DFT results

Task: estimate the RPBE result for D022 titanium trialuminide.
Answer: ΔV/V relative to rev-vdW-DF2, relaxed cells 2.9 %

Task: estimate the r2SCAN+rVV10 result for C11b tungsten disilicide.
Answer: ΔV/V relative to rev-vdW-DF2, relaxed cells -2.1 %

Task: estimate the r2SCAN+rVV10 result for silicon.
Answer: ΔV/V relative to rev-vdW-DF2, relaxed cells -1.2 %

Task: estimate the optB88-vdW result for niobium metal (remark: has imaginary modes).
Answer: ΔV/V relative to rev-vdW-DF2, relaxed cells 1.1 %

Q: What does RPBE give for α-rhombohedral boron?
A: The ΔV/V relative to rev-vdW-DF2, relaxed cells is 2.2 %.